First-principles data

[r2SCAN+rVV10] wurtzite Al0.83Sc0.17N doped with 16.7% Y on the cation sites, zero external stress, random alloy modelled by one Al32Sc8Y8N48 SQS: volume per cation = 24.05 Å³, c-to-a ratio = 1.535, mean wurtzite u value = 0.3943
[r2SCAN+rVV10] layered hexagonal Ga0.75Sc0.25N doped with 2.08 cat% Y, held flat, zero external stress, random alloy modelled by one Ga35Sc12YN48 SQS: volume per cation = 23.30 Å³, c-to-a ratio = 1.333
[r2SCAN+rVV10] Si-doped zinc-blende Al0.67Sc0.33N (18.8% of cation sites) with 6.25% compensating cation vacancies, zero external stress, random alloy modelled by one Al20Sc16Si9N48 SQS: volume per cation = 22.64 Å³
[r2SCAN+rVV10] polar Pca2₁ Hf0.5Zr0.5O2 with cation-site fractions of 12.5% La and 12.5% Nb, stress-free boundary conditions, one quasirandom Hf12Zr12La4Nb4O64 simulation cell, whole-cell polarization switching that swaps polar and spacer layers: transition-state cell volume normalised by the number of cation sites = 35.09 Å³, calculated Eg (at the transition state) = 3.57 eV
[r2SCAN+rVV10] polar orthorhombic (Pca21) ZrO2 with Ni on 6.25% of the cation sites and compensating vacancies on 3.12% of the O sites, stress-free, one quasi-random Zr30Ni2O62 cell, uniform polarization reversal with oxygen crossing the cation planes, through Pbcm: transition-state cell volume normalised by the number of cation sites = 33.24 Å³, calculated Eg (at the transition state) = 2.42 eV
[r2SCAN+rVV10] rock salt AlN with Be on 8.33% of the cation sites and O on 8.33% of the anion sites, stress-free, one quasi-random Al44Be4N44O4 cell: volume per cation = 16.23 Å³
[r2SCAN+rVV10] Mg+Zr co-substituted GaN in the zinc blende structure (cation site fractions: Mg 8.33%, Zr 8.33%), zero external stress, random alloy modelled by one Ga40Mg4Zr4N48 SQS: volume per cation = 23.51 Å³
[r2SCAN+rVV10] layered hexagonal AlN doped with 16.7 cat% Y, held flat, pinned to the wurtzite polymorph's (0001) surface mesh, biaxial in-plane strain of -1%, cation disorder from a single Al40Y8N48 SQS: volume per cation = 20.99 Å³, c-to-a ratio = 1.491, mean in-plane stress (tensile positive) = -29.9 GPa
[r2SCAN+rVV10] wurtzite GaN co-doped with Mg (16.7% of cation sites) and Ta (8.33% of cation sites), zero external stress, random alloy modelled by one Ga36Mg8Ta4N48 SQS: volume per cation = 23.53 Å³, c-to-a ratio = 1.610, mean wurtzite u value = 0.3790
[r2SCAN+rVV10] vacancy-compensated Gd-doped Pca2₁ ZrO2, Gd on 6.25% of cation sites and vacancies on 1.56% of O sites, (111) thin film, +1% epitaxial strain, one Zr30Gd2O63 SQS supercell, lowest unconstrained path found for ferroelectric switching of 32 f.u. (remark: 4f levels left out): transition-state cell volume normalised by the number of cation sites = 34.67 Å³, calculated Eg (at the transition state) = 4.28 eV
[r2SCAN+rVV10] wurtzite AlN co-doped with Zn (4.17% of cation sites) and V (2.08% of cation sites), zero stress, one Al45Zn2VN48 SQS supercell, best unconstrained minimum-energy path found for switching 48 f.u.: transition-state cell volume normalised by the number of cation sites = 21.32 Å³, lattice parameter ratio c/a of the transition-state structure = 1.618, calculated Eg (at the transition state) = 1.53 eV
[r2SCAN+rVV10] Pca2₁ ZrO2 with 6.25% Y on cation sites and compensating vacancies on 1.56% of O sites, dopants filling adjacent cation planes perpendicular to the b axis in turn, σ = 0, Zr30Y2O63 cell, uniform +P → tetragonal → −P switching: transition-state cell volume normalised by the number of cation sites = 34.24 Å³, calculated Eg (at the transition state) = 4.03 eV